Calculated properties

When Ag2SiTe3 [Cmc2_1] is calculated with PET-OMat-S (machine-learned potential), the lowest zone-centre optic mode frequency (negative when imaginary) is 20.37 cm⁻¹.
We ran MACE-MPA-0 (machine-learned potential) on Sc5TiIn6 [Immm] and found that its lowest zone-centre optic mode frequency (negative when imaginary) is 70.75 cm⁻¹.